When V3Te4 [C2/m] (+1.5% shear strain between [100] and [010]) is calculated with GGA-PBEsol, the magnetic moment per atom is 0.29 μB per atom.
We ran GGA-PBEsol on NaHoO2 [R-3m] and found that its magnetic moment per atom is 1.00 μB per atom.
We ran r²SCAN on tetragonal MnCo5Ga2 [I4/mmm] (+2% biaxial strain in the (110) plane, other dimensions held) and found that its magnetic moment per atom is 1.31 μB per atom.
We ran TM on orthorhombic CoRhPt4 [Cmmm] and found that its magnetic moment per atom is 0.54 μB per atom.
We ran DFT-LDA on Fe10Ga5Sn [Immm] and found that its magnetic moment per atom is 1.14 μB per atom.
We ran mBEEF on Fe2Ni9Pb [P4/mmm] and found that its magnetic moment per atom is 0.97 μB per atom.
We ran GGA-PBEsol on orthorhombic FePtCu [Imm2] (spins parallel) and found that its magnetic moment per atom is 1.07 μB per atom.
We ran MS0 on Fe3Ni [R-3m] and found that its magnetic moment per atom is 2.21 μB per atom.
We ran GGA-PBEsol on monoclinic Mg2VO3 [C2/m] and found that its magnetic moment per atom is 0.00 μB per atom.
When monoclinic FeCo3Au3 [Cm] is calculated with r²SCAN, the magnetic moment per atom is 1.24 μB per atom.
When orthorhombic MoRuCoAl [Pmmm] is calculated with DFT-LDA, the magnetic moment per atom is 0.35 μB per atom.
We ran r²SCAN on tetragonal Sr3Ru2O7 (+1% biaxial strain in the (110) plane) and found that its magnetic moment per atom is 0.34 μB per atom.